DFT results

At the DFT (r2SCAN) level, ZrTi2AuC (#123) shows a Zr 4d partial density of states at the Fermi level per eV per Zr atom of 0.37, a Ti 3d partial density of states at the Fermi level per eV per Ti atom of 0.71, an Au 5d partial density of states at the Fermi level per eV per Au atom of 0.10 and a C 2p partial density of states at the Fermi level per eV per C atom of 0.043. At the r²SCAN+rVV10 level, La8As4PS3 (#166) shows a La 5d partial density of states at the Fermi level per eV per La atom of 0.51, a La 4f partial density of states at the Fermi level per eV per La atom of 0.083, an As 4s partial density of states at the Fermi level per eV per As atom of 0.001, an As 4p partial density of states at the Fermi level per eV per As atom of 0.078, a P 3p partial density of states at the Fermi level per eV per P atom of 0.078 and a S 3p partial density of states at the Fermi level per eV per S atom of 0.047. According to DFT (r2SCAN), La3CuAg2 (#65) has a La 5d partial density of states at the Fermi level per eV per La atom of 0.96, a La 4f partial density of states at the Fermi level per eV per La atom of 0.11, a Cu 3d partial density of states at the Fermi level per eV per Cu atom of 0.10 and an Ag 4d partial density of states at the Fermi level per eV per Ag atom of 0.066. At the r²SCAN+rVV10 level, Tl2In2Se3 (C2/m) shows a Tl 6s partial density of states at the Fermi level per eV per Tl atom of 0.001, a Tl 6p partial density of states at the Fermi level per eV per Tl atom of 0.013, an In 5s partial density of states at the Fermi level per eV per In atom of 0.001, an In 5p partial density of states at the Fermi level per eV per In atom of 0.006 and a Se 4p partial density of states at the Fermi level per eV per Se atom of 0.003. According to DFT (r2SCAN), Sc4MgGa5 (#123) has a Sc 3d partial density of states at the Fermi level per eV per Sc atom of 0.77, a Ga 4s partial density of states at the Fermi level per eV per Ga atom of 0.066 and a Ga 4p partial density of states at the Fermi level per eV per Ga atom of 0.25. At the DFT (r2SCAN) level, ZrRhPtCu (#47) shows a Zr 4d partial density of states at the Fermi level per eV per Zr atom of 0.29, a Rh 4d partial density of states at the Fermi level per eV per Rh atom of 0.067, a Pt 5d partial density of states at the Fermi level per eV per Pt atom of 0.058 and a Cu 3d partial density of states at the Fermi level per eV per Cu atom of 0.084. At the DFT (r2SCAN) level, Mg6IrZn (#139) shows an Ir 5d partial density of states at the Fermi level per eV per Ir atom of 0.33 and a Zn 3d partial density of states at the Fermi level per eV per Zn atom of 0.004. According to DFT (r2SCAN), MgNi2Al3 (#123) has a Ni 3d partial density of states at the Fermi level per eV per Ni atom of 0.38 and an Al 3p partial density of states at the Fermi level per eV per Al atom of 0.31. According to DFT (r2SCAN), NiScPa2S5 (#36) has a Ni 3d partial density of states at the Fermi level per eV per Ni atom of 0.13, a Sc 3d partial density of states at the Fermi level per eV per Sc atom of 0.47, a Pa 6d partial density of states at the Fermi level per eV per Pa atom of 0.23, a Pa 5f partial density of states at the Fermi level per eV per Pa atom of 1.49 and a S 3p partial density of states at the Fermi level per eV per S atom of 0.022. According to r²SCAN+rVV10, NbNiTeSe (Pmna) has a Ni 3d partial density of states at the Fermi level per eV per Ni atom of 0.44, a Nb 4d partial density of states at the Fermi level per eV per Nb atom of 0.86, a Te 5s partial density of states at the Fermi level per eV per Te atom of 0.009, a Te 5p partial density of states at the Fermi level per eV per Te atom of 0.17 and a Se 4p partial density of states at the Fermi level per eV per Se atom of 0.14. At the DFT (r2SCAN) level, ScIr5Ga4 (#123) shows a Sc 3d partial density of states at the Fermi level per eV per Sc atom of 0.32, an Ir 5d partial density of states at the Fermi level per eV per Ir atom of 0.28, a Ga 4s partial density of states at the Fermi level per eV per Ga atom of 0.029 and a Ga 4p partial density of states at the Fermi level per eV per Ga atom of 0.082. According to DFT (r2SCAN), YPt3Si (#99) has an Y 4d partial density of states at the Fermi level per eV per Y atom of 0.65, a Pt 5d partial density of states at the Fermi level per eV per Pt atom of 0.24 and a Si 3p partial density of states at the Fermi level per eV per Si atom of 0.37. At the DFT (r2SCAN) level, CaLa2Ni2Pt7 (#166) shows a Ca 3d partial density of states at the Fermi level per eV per Ca atom of 0.12, a La 5d partial density of states at the Fermi level per eV per La atom of 0.36, a La 4f partial density of states at the Fermi level per eV per La atom of 0.054, a Ni 3d partial density of states at the Fermi level per eV per Ni atom of 0.65 and a Pt 5d partial density of states at the Fermi level per eV per Pt atom of 0.34. At the DFT (r2SCAN) level, Mg5Au4Sn (#123) shows an Au 5d partial density of states at the Fermi level per eV per Au atom of 0.044, a Sn 5s partial density of states at the Fermi level per eV per Sn atom of 0.089 and a Sn 5p partial density of states at the Fermi level per eV per Sn atom of 0.47. According to r²SCAN+rVV10, Ba2InGaN (#11) has a Ba 5d partial density of states at the Fermi level per eV per Ba atom of 0.29, an In 5s partial density of states at the Fermi level per eV per In atom of 0.017, an In 5p partial density of states at the Fermi level per eV per In atom of 0.78, a Ga 4s partial density of states at the Fermi level per eV per Ga atom of 0.014, a Ga 4p partial density of states at the Fermi level per eV per Ga atom of 0.32 and a N 2p partial density of states at the Fermi level per eV per N atom of 0.12. According to DFT (r2SCAN), BaMgInSn2 (I-4m2) has a Ba 5d partial density of states at the Fermi level per eV per Ba atom of 0.35, an In 5s partial density of states at the Fermi level per eV per In atom of 0.11, an In 5p partial density of states at the Fermi level per eV per In atom of 0.24, a Sn 5s partial density of states at the Fermi level per eV per Sn atom of 0.075 and a Sn 5p partial density of states at the Fermi level per eV per Sn atom of 0.43.